Computed values

r2SCAN+rVV10 gives a slab model of the orthorhombic Pca21 Hf₀.₅Zr₀.₅O₂ (101) surface (free-standing, 8 cation layers) (polar axis: c, ordering: alternate Hf/Zr planes, positive face: F⁻ added, negative face: O → F, count on each face: 2 per 37 Å² cell) (remark: not checked against measurements; it may have no barrier to the lower form; only metastable) a mean cation Bader charge in cation layer 7 (counted from the polarization's positive face) of 2.68 e and a mean cation Bader charge in cation layer 8 (counted from the polarization's positive face) of 2.62 e.
r2SCAN+rVV10 gives a slab model of the orthorhombic Pca21 HfO₂ (101) surface (free-standing, 8 cation layers) (polar direction c, 36 Å² surface cell with 2 H⁺ attached to the negative face and 2 OH⁻ to the positive face) (remark: not checked against measurements) a mean cation Bader charge in cation layer 7 (counted from the polarization's positive face) of 2.65 e and a mean cation Bader charge in cation layer 8 (counted from the polarization's positive face) of 2.60 e.
r2SCAN+rVV10 gives a slab model of the orthorhombic Pca21 ZrO₂ (101) surface (free-standing, 8 cation layers) (polarized along c, with F⁻ adsorbates on the positive surface and fluorine substituted for oxygen on the negative, each at a coverage of 1 per 37 Å²) (remark: not checked against measurements) a mean cation Bader charge in cation layer 7 (counted from the polarization's positive face) of 2.68 e and a mean cation Bader charge in cation layer 8 (counted from the polarization's positive face) of 2.64 e.